AmRa2LiO6 [Fm-3m]
functional: r²SCAN
formation energy: -2.45 eV/atom

InZn3Mg4Ba2 [P-4m2]
functional: r²SCAN
formation energy: -0.16 eV/atom

Pd8Fe2Si [C2/m]
functional: r²SCAN
formation energy: -0.25 eV/atom

MnI2·2H2O [C2/m]
functional: r2SCAN+U+rVV10
formation energy: -1.01 eV/atom
observed: MnI2(H2O)2 (phase not stated): formation enthalpy -194.5 kcal/mol, or -0.9371 eV/atom (298 K)